glassy 45.4Al2O3–46.2SiO2–8.5La2O3 (mol%) by DFT-r2SCAN (remark: a learned potential made the glass) → static dielectric constant 8.84
amorphous C75Si10N8H7 at 3.173 g/cm³ by r²SCAN+rVV10 (remark: a learned potential made the glass) → Young modulus 532 GPa, mean coordination number ⟨r⟩ 3.71, avg. bond length 1.588 Å, formation energy 0.397 eV/atom, calculated pressure 17 GPa
amorphous As31In17Te29Se23 by DFT-r2SCAN (remark: a learned potential made the glass) → static dielectric constant 19.2
glassy 24.2Al2O3–41HfO2–34.8ZrO2 (mol%) by r²SCAN+rVV10 (remark: a learned potential made the glass) → ρ 6.081 g/cm^3, Young modulus 141 GPa, mean cation coordination number 5.70, avg. bond length 2.018 Å, formation energy -3.51 eV/atom
glassy 61ZrO2–39SrO (mol%) by r²SCAN+rVV10 (remark: a learned potential made the glass) → ρ 4.957 g/cm^3, Young modulus 86.8 GPa, mean cation coordination number 6.31, avg. bond length 2.311 Å, formation energy -3.53 eV/atom
amorphous Ge38Te35Se27 by DFT-r2SCAN (remark: a learned potential made the glass) → static dielectric constant 18.3
amorphous Si51Al49 oxynitride with 6% N by DFT-r2SCAN (remark: a learned potential made the glass) → static dielectric constant 5.71
amorphous Sb21Ge16Se40S23 by DFT-r2SCAN (remark: a learned potential made the glass) → static dielectric constant 13.4
amorphous Fe62B19P19 by DFT-r2SCAN (remark: a learned potential made the glass) → ρ 6.667 g/cm^3, mean coordination number ⟨r⟩ 11.1, avg. bond length 2.429 Å, formation energy -0.0896 eV/atom
glassy Si0.58Ta0.31Sc0.11O1.278N0.548 by a learned potential → ρ 4.482 g/cm^3, number density (ρ_N) 72.32 atoms/nm³, mean cation coordination number 4.519
amorphous Al94Ti6 oxide by DFT-r2SCAN (remark: a learned potential made the glass) → static dielectric constant 9.74
amorphous Ge48Se52 by r²SCAN with HSE06's shift (remark: a learned potential made the glass; this method failed a lab check: Tauc gap, between like materials) → calculated E_Tauc 0.978 eV